1. zirconium orthogermanate (ZrGeO4) (I4_1/amd, #141): DFT (PBEsol) single-crystal elastic constant C13 141.4 GPa, single-crystal elastic constant C33 434.8 GPa, single-crystal elastic constant C44 86.14 GPa, ν_VRH 0.318, longitudinal acoustic velocity (polycrystalline average) 7.695 km/s, polycrystalline shear wave velocity 3.972 km/s